First-principles data

[PBE] TaWMo [Cmmm], (010) slab, 20.3 Å thick film: surface energy = 2.97 J m-2
[PBE] LaSi₂NbO₈ [I4̄m2], (100) slab, 10.4 Å thick film: surface energy = 0.34 J m-2
[LDA] TiPtSi [Pnma], (001) surface, 7.3 Å film (remark: doubtful: it includes the strain energy of another functional's geometry): surface energy = 2.79 J m-2
[PBEsol] zinc-blende gallium nitride, (110) slab, 4.8 Å thick film: surface energy = 2.01 J m-2
[PET-OMAD-S (machine-learned potential)] GaAlP₂ [Pmc2₁], (010) slab, 20.0 Å thick film: surface energy = 0.91 J m-2
[PBE] CuPt-ordered InGaAs₂, (112̄0) slab, 6.3 Å thick film: surface energy = 0.50 J m-2
[PBEsol] trigonal potassium hexafluorogermanate, (101̄0) slab, 4.9 Å thick film: surface energy = 0.23 J m-2
[PET-OMAD-S (machine-learned potential)] HgS (mercury sulfide) [P6₃mc], (101̄0) slab, 7.2 Å thick film: surface energy = 0.28 J m-2
[PBEsol] Ni₃Sn [Pmmn], (100) slab, 8.4 Å thick film: surface energy = 1.67 J m-2
[PBEsol] NiCu₂ [Immm], (100) slab, 5.0 Å thick film: surface energy = 2.21 J m-2
[optB88-vdW] AgGaSeTe [Cm], (010) slab, 4.0 Å thick film (remark: doubtful: it includes the strain energy of another functional's geometry): surface energy = 0.37 J m-2
[PET-OMAD-S (machine-learned potential)] BaPb₃ [R3̄m], (0001) slab, 14.3 Å thick film: surface energy = 0.34 J m-2
[PET-OMat-S (machine-learned potential)] CoCu [C2/m], (100) surface, 16.2 Å film: surface energy = 1.76 J m-2
[PBEsol] ZrTiSiGe [P2₁/m], (010) slab, 3.7 Å thick film: surface energy = 1.94 J m-2
[LDA] BeZnO₂ [I4̄2d], (110) slab, 6.1 Å thick film (remark: doubtful: it includes the strain energy of another functional's geometry): surface energy = 1.76 J m-2
[EAM (force field)] CoNi₄ [C2/m], (001) slab, 15.7 Å thick film: surface energy = 2.07 J m-2
[CHGNet 0.3.0 (machine-learned potential)] CdTaVO₆ [Cm], (010) slab, 5.5 Å thick film: surface energy = 0.51 J m-2
[PBE] fcc nickel, (001) slab, 8.7 Å thick film (remark: doubtful: it includes the strain energy of another functional's geometry): surface energy = 2.25 J m-2 [measured: Ni (Fm-3m): mean surface energy = 2.28 J/m² (crystal-vapor)]
[PBEsol] ε-Cu₃Sn [Pmmn], (100) slab, 8.5 Å thick film: surface energy = 1.08 J m-2
[revPBE+D3(BJ)] ZnSiN₂ (zinc silicon nitride) [R3̄m], (112̄0) slab, 4.3 Å thick film (remark: doubtful: it includes the strain energy of another functional's geometry): surface energy = 3.50 J m-2
[MS2] IrRh [Pmmm], (110) slab, 6.7 Å thick film (remark: doubtful: it includes the strain energy of another functional's geometry): surface energy = 2.66 J m-2
[PET-MAD-S 1.6 (machine-learned potential)] TaWSi₄ [C2/m], (100) slab, 4.0 Å thick film: surface energy = 1.94 J m-2
[PBE] MnP-type nickel monosilicide, (001) slab, 8.3 Å thick film: surface energy = 2.04 J m-2
[PET-OMAD-S (machine-learned potential)] In₃AsSb₂ [P3m1], (112̄0) slab, 4.5 Å thick film: surface energy = 0.38 J m-2